{"formula": "P42/nmc-phase Hf0.5Zr0.5O2 with 12.5% La and 6.25% Ti cation substitution, compensated by vacancies on 3.12% of the O sites", "case": "no applied stress, one SQS realization with cell contents Hf13Zr13La4Ti2O62", "xc": "r2SCAN+rVV10", "remark": "this method missed its lab check; the tetragonal cell is distorted, and is tetragonal only on average", "energy above the polar orthorhombic phase (Pca2_1) [meV per formula unit]": -30.2}